Compound  Space group  Case  Theory  Result
Hf1 S1 Se1  P3m1  ultrathin sheet, layer number N = 1  GGA-PBE  calculated band gap 0.81 eV
zirconium hafnium tin telluride Zr2HfSnTe8  P2/m  ultrathin sheet, layer number N = 1  PBE+D3(BJ)  work function 5.08 eV
ScVAl2  Pmmm  -  r²SCAN  density of states within about 0.2 eV of the Fermi level 0.715 states/eV per atom; mean Fermi velocity 3.003 10⁵ m/s
GeSiO4  P21  -  GGA-PBE  calculated smallest direct gap 3.854 eV